Q: What does HSE06+SOC give for As8Te9 (space group #166)?
A: The n_i(300 K) is 1.3e+19 cm^-3, the n_i(600 K) is 3.2e+19 cm^-3 and the n_i(900 K) is 6.1e+19 cm^-3.